Computed values

Within DFT-r2SCAN, Sn on the C site in 4H-SiC (space group P6_3mc) (lattice site of multiplicity 2 and Wyckoff letter b, bonded to 4 Si, bond lengths averaging 1.88 Å) (remark: the spin is unsure) is found to have an unpaired electron count at charge +1 of 1, an unpaired electron count at charge 0 of 0.0 and a local magnetic moment on the Sn atom in charge state +1, within its PAW sphere of 0.25 μB.